Calculated properties

tetragonal rutile tin dioxide, +1.12% [100]/[001] shear strain; PET-OMat-S (machine-learned potential); E_strain 0.428 meV per atom; tangential stress 0.964 GPa
Co4 Hf4 Si7 (I4/mmm), biaxially strained by +1% in the (001) plane; SevenNet-0 (machine-learned potential); E_strain 2.768 meV per atom; average in-plane normal stress (+ tensile, − compressive) 3.119 GPa
calcium chloride (Fm-3m), biaxially strained by +2% in the (001) plane; GGA-PBEsol; E_strain 6.122 meV per atom; average in-plane normal stress (+ tensile, − compressive) 1.974 GPa
rosiaite (lead metaantimonate), biaxially strained by +1.5% in the (11-20) plane; PET-MAD-S 1.6 (machine-learned potential); E_strain 3.287 meV per atom; average in-plane normal stress (+ tensile, − compressive) 2.321 GPa
Ge2 Pb1 Si1 (Pmm2), uniaxial strain ε = +1.6% along [100]; PET-MAD-S 1.6 (machine-learned potential); E_strain 1.596 meV per atom; uniaxial stress σ (positive in tension) 1.200 GPa
Cu2CdSnTe2S2 (Fmm2), +3% biaxial strain in the (001) plane; r²SCAN; E_strain 8.648 meV per atom; average in-plane normal stress (+ tensile, − compressive) 1.764 GPa
In3Ga2N5 (Cm), -0.75% uniaxial strain along [010]; GFN1-xTB (tight binding); E_strain 0.278 meV per atom; uniaxial stress σ (positive in tension) -0.778 GPa
HfWTi2O8 (Cm), +1.5% uniaxial strain along [010]; MACE-MPA-0 (machine-learned potential); E_strain 1.623 meV per atom; uniaxial stress σ (positive in tension) 2.566 GPa
As1 In4 P3 (Amm2), uniaxial [001] strain of +2%, laterally clamped; GFN1-xTB (tight binding); E_strain 2.750 meV per atom; uniaxial stress σ (positive in tension) 1.629 GPa
BAs (P63/mmc), +4.5% uniaxial strain along [11-20], other dimensions held; GFN1-xTB (tight binding); E_strain 38.69 meV per atom; uniaxial stress σ (positive in tension) 15.09 GPa
ScPb2TaO6 (Amm2), +3.6% biaxial strain in the (010) plane; GGA-PBEsol; E_strain 22.64 meV per atom; average in-plane normal stress (+ tensile, − compressive) 6.862 GPa
In3GaSe3S (P3m1), -3% biaxial strain in the (0001) plane; DFT-LDA; E_strain 14.80 meV per atom; average in-plane normal stress (+ tensile, − compressive) -3.145 GPa
Fe1 Ni6 Pt1 (Fm-3m), biaxially strained by +0.75% in the (001) plane; PET-OMat-S (machine-learned potential); E_strain 0.972 meV per atom; average in-plane normal stress (+ tensile, − compressive) 1.764 GPa
Co5 Pd3 (Pm), biaxially strained by -0.5% in the (100) plane; MEAM (force field); E_strain 0.711 meV per atom; average in-plane normal stress (+ tensile, − compressive) -1.815 GPa
zinc-blende BeSe (F-43m), -2% uniaxial strain along [110]; MS2; E_strain 3.392 meV per atom; uniaxial stress σ (positive in tension) -3.148 GPa
CoNiSi4 (R-3m), -2% biaxial strain in the (0001) plane; GFN1-xTB (tight binding); E_strain 6.630 meV per atom; average in-plane normal stress (+ tensile, − compressive) -3.844 GPa
Ba1 O6 Sr1 Zr2 (Amm2), biaxially strained by +1% in the (001) plane; GGA-PBEsol; E_strain 2.511 meV per atom; average in-plane normal stress (+ tensile, − compressive) 2.965 GPa
Al5 Cu5 Ru2 (R3), biaxially strained by +2% in the (0001) plane; PET-OMat-S (machine-learned potential); E_strain 7.202 meV per atom; average in-plane normal stress (+ tensile, − compressive) 3.959 GPa
Hg1 Mg1 S2 (P3m1), uniaxial strain ε = +1% along [0001]; GGA-PBE; E_strain 0.486 meV per atom; uniaxial stress σ (positive in tension) 0.649 GPa
P, sheet, -1.6% biaxial strain in its plane; SevenNet-l3i5 (machine-learned potential); E_strain 4.138 meV per atom; average in-plane stress (tensile positive) -1.153 N/m
Nb1 O8 Ti1 V2 (Cmmm), biaxially strained by -1.5% in the (001) plane; PET-OMat-S (machine-learned potential); E_strain 4.413 meV per atom; average in-plane normal stress (+ tensile, − compressive) -4.208 GPa
CaSnO2, sheet, -1.6% biaxial strain in its plane; PET-OMat-S+D3(BJ) (machine-learned potential); E_strain 3.346 meV per atom; average in-plane stress (tensile positive) -0.891 N/m
Ag5 Cl3 I2 (Immm), (001)-plane biaxial strain: +3%, cell clamped out of plane; PET-OMat-S (machine-learned potential); E_strain 10.39 meV per atom; average in-plane normal stress (+ tensile, − compressive) 2.071 GPa
zinc-blende InAs (F-43m), +2% uniaxial strain along [001], other dimensions held; r²SCAN; E_strain 2.802 meV per atom; uniaxial stress σ (positive in tension) 1.560 GPa